With DFT-PBEsol, we obtain for Pd3InSn2 (P6/mmm) (remark: without LO-TO splitting) a highest-frequency Γ mode without LO–TO splitting of 236 cm^-1.
Calculations on InAlO3 (R3c) (-1.5% biaxial strain in the (0001) plane, other dimensions held) with DFT-PBEsol (remark: without LO-TO splitting) yield a highest-frequency Γ mode without LO–TO splitting of 707 cm^-1.
With PET-MAD-S 1.6 (machine-learned potential), we obtain for MgCd3SeTe3 (No. 38) (remark: without LO-TO splitting) a highest-frequency Γ mode without LO–TO splitting of 265 cm^-1.
With DFT (r2SCAN), we obtain for Ti2MnAu9 (No. 123) (remark: without LO-TO splitting) a highest-frequency Γ mode without LO–TO splitting of 201 cm^-1.
Calculations on Pb2Sn2MgSe5 (No. 160) with PET-OMat-S (machine-learned potential) (remark: without LO-TO splitting) yield a highest-frequency Γ mode without LO–TO splitting of 226 cm^-1.
With DFT (r2SCAN), we obtain for Cd2Ga2Sn3 (No. 2) (remark: without LO-TO splitting) a highest-frequency Γ mode without LO–TO splitting of 134 cm^-1.
Calculations on Mn2Fe3Co2Ni3 (P4/mmm) with PET-OMat-S (machine-learned potential) (remark: without LO-TO splitting) yield a highest-frequency Γ mode without LO–TO splitting of 279 cm^-1.
With MACE-MPA-0 (machine-learned potential), we obtain for ZrCu2Si (P63/mmc) (remark: without LO-TO splitting) a highest-frequency Γ mode without LO–TO splitting of 307 cm^-1.
Calculations on TiSiO4 (Pmmm) (-1% biaxial strain in the (001) plane) with DFT-PBEsol (remark: without LO-TO splitting) yield a highest-frequency Γ mode without LO–TO splitting of 906 cm^-1.
Calculations on HfWO4 (No. 12) with PET-OMat-S (machine-learned potential) (remark: without LO-TO splitting) yield a highest-frequency Γ mode without LO–TO splitting of 832 cm^-1.
With hybrid DFT (HSE06), we obtain for YSc2GaC (No. 123) (remark: without LO-TO splitting) a highest-frequency Γ mode without LO–TO splitting of 480 cm^-1.
With DFT (r2SCAN), we obtain for HfZrIr2Co2Pb2 (No. 115) (remark: doubtful: it relaxed to a cell whose proportions differ from the given one's by over 8%; without LO-TO splitting) a highest-frequency Γ mode without LO–TO splitting of 195 cm^-1.
With rVV10, we obtain for C22H4F8O2 (No. 2) (under 4 GPa pressure) (remark: without LO-TO splitting) a highest-frequency Γ mode without LO–TO splitting of 3221 cm^-1.
With SevenNet-0 (machine-learned potential), we obtain for Ni4CoSn (No. 12) (remark: without LO-TO splitting) a highest-frequency Γ mode without LO–TO splitting of 248 cm^-1.
Calculations on WIrNi2Ge2 (No. 99) with PET-OMat-S (machine-learned potential) (remark: without LO-TO splitting) yield a highest-frequency Γ mode without LO–TO splitting of 291 cm^-1.
With PET-OMAD-S (machine-learned potential), we obtain for Na4Ga4As3P (No. 1) (remark: without LO-TO splitting) a highest-frequency Γ mode without LO–TO splitting of 283 cm^-1.